Simulation summary

crystal & space group & case & functional & remark & result \\
\hline
Ag3 Al3 Cu4 & P3m1 & +4.5% (0001) biaxial strain, out-of-plane dimension fixed & GGA-PBEsol & doubtful & strain energy E_s 39.92 meV atom⁻¹ \\
Au3 K1 S2 & C2/m & - & HSE06@PBE & - & computed energy band gap 2.0 eV \\